Computed values

- orthorhombic zinc monoarsenide: DFT (r2SCAN) maximum distance from As to its first-shell neighbors 2.658 Å